| formula | case | theory | remark | contact hyperfine parameter for O-17 [MHz] | ¹⁷O hyperfine principal value (smallest in magnitude) [MHz] | ¹⁷O hyperfine principal value (intermediate in magnitude) [MHz] | principal ¹⁷O HFCC (largest in magnitude) [MHz] |
|---|---|---|---|---|---|---|---|
| amorphous InGaZnO4 | O atom (neighbours Zn at 1.90 Å (which has 4 O), Zn at 1.95 Å (3 O), Zn at 2.00 Å (4 O), Zn at 2.09 Å (5 O); 3.51 Å from the defect) at an O vacancy (charge +1; the missing O was bonded to 2 Ga and 1 Zn; nearest metals Ga at 2.3 Å, Zn at 2.7 Å, Ga at 3.2 Å, Ga at 3.3 Å and Zn at 3.5 Å) | LAK on r²SCAN geometries | not checked against measurements; a learned potential made the glass; this form is never the stable one in HSE06 | -43.6 | -31.7 | -31.9 | -67.0 |